DFT results

## RbCu₂Al₃O₆ (space group P2₁/m), no spin
r2SCAN results
volumetric mass density: 4.02 g/cc
E_coh per atom: 5.39 eV atom⁻¹
D(EF): 0.299 per eV per atom

## (112̄0)-oriented NiAs-type CuSn surface (space group P6₃/mmc), slab: large
r2SCAN results
adsorption energy E_ads of H at the r2SCAN level: -0.02 eV